Computed values

transition-state theory on ωB97M-V//r2SCAN+rVV10 predicts that the reaction O-H* + Zr(NMe2)4 → O-Zr(NMe2)3* + HNMe2 (Zr(NMe2)4 = tetrakis(dimethylamido)zirconium) at a full inhibitor layer of (dimethylamino)trimethylsilane (bound by SiMe3(NMe2) + H* → SiC3H9* + C2H7N; 2.8 per nm²), less one molecule per cell, on amorphous SiO$_{2}$ surface with an OH density of 4.1 nm⁻² (1.45 nm² periodic slab, gas held at 10 Pa) (remark: not checked against measurements; from a constrained structure, not a true saddle; one patch of a glass that a learned potential made; the slab has a lower form; with estimated vibrations) has a log₁₀ of the net reaction rate per surface site (s⁻¹) at 150 °C, side reactions ignored of 1.7, a log₁₀ of the net reaction rate per surface site (s⁻¹) at 250 °C, side reactions ignored of 0.3 and a log₁₀ of the net reaction rate per surface site (s⁻¹) at 350 °C, side reactions ignored of -0.5.